{"formula": "Eu1 La1 Ni4 P4", "sg": "P4/mmm, #123", "xc": "r2SCAN", "largest local moment [Bohr magnetons]": 6.62, "μ_0M [T]": 0.00, "magnitude of the spin polarisation P at the Fermi energy [%]": 0.0, "energy of the lowest non-ferromagnetic order relative to the ferromagnetic state [meV per magnetic atom]": -9}
{"formula": "Cr2 Mn2 Ni1 Se6", "sg": "P-31c, #163", "xc": "r2SCAN", "largest local moment [Bohr magnetons]": 4.32, "μ_0M [T]": 0.76}
{"formula": "BaCr2O4", "sg": "P21/m", "xc": "r2SCAN+U", "largest local moment [Bohr magnetons]": 2.42, "μ_0M [T]": 0.00, "energy of the lowest non-ferromagnetic order relative to the ferromagnetic state [meV per magnetic atom]": -21}
{"formula": "Gd1 N1 O2 Th1", "sg": "P3m1, #156", "xc": "r2SCAN+rVV10", "largest local moment [Bohr magnetons]": 6.84, "μ_0M [T]": 0.00, "energy of the lowest non-ferromagnetic order relative to the ferromagnetic state [meV per magnetic atom]": -1}